{"compound": "BaLu2Se4", "space_group": "Pnma", "method": "a fit to the RPA's screening (on r2SCAN's bands)", "inverse range of the dielectric screening [Å⁻¹]": 1.24}